Computed values

Q: What does GFN1-xTB (tight binding) give for ordered W0.5Mo0.5S1.5Se0.5 (space group P3m1) (applied [1-100]–[11-20] shear of +6.75%)?
A: The energy relative to the unstrained cell is 17.19 meV/atom and the shear stress is 4.587 GPa.

Q: What does vdW-DF2 give for InScYN3 (space group P3m1) (applied [11-20]–[1-100] shear of +3%)?
A: The energy relative to the unstrained cell is 3.824 meV/atom and the shear stress is 2.918 GPa.